{"compound": "ZrFe₄Au", "space_group": "No. 216", "system": "(001) in-plane biaxial strain of -0.5%", "method": "PBEsol+DMFT", "largest long-lived d-shell local moment in the paramagnetic state [Bohr magnetons]": 1.608, "largest equal-time local magnetic moment of any d shell [Bohr magnetons]": 2.280, "quasiparticle mass renormalization": 3.816}
{"compound": "Be₂C₃", "space_group": "No. 58", "method": "DFT-r2SCAN", "calculated energy band gap [eV]": 1.4}
{"compound": "Co3CdN", "space_group": "Pm-3m", "method": "BEEF-vdW", "remark": "without LO-TO splitting", "highest phonon wavenumber at q = 0 (without LO–TO splitting) [cm-1]": 498}
{"compound": "Pd₂Co₃In₃", "space_group": "No. 189", "method": "DFT-r2SCAN", "DOS near E_F (about ±0.2 eV) [states/eV per atom]": 0.485, "spin polarisation of the electronic states near the Fermi level [%]": -31.44, "largest atomic spin magnetic moment [Bohr magnetons]": 1.744}